Simulation summary

HSE06 gives the BaIn4Sb2(010) surface [C2/m] (5.1 Å film) a calculated band gap Eg of 0.00 eV.

r2SCAN predicts that LaRh3Ga2 [P6/mmm] has an a of 5.646 angstrom and a c-axis lattice parameter of 3.801 angstrom.

PBEsol predicts that Cu3O5Sr2 [Cmmm] has a calculated band gap Eg of 0.00 eV.

r2SCAN gives CsSbSr [P4/nmm] a bulk modulus B0 of 16 GPa.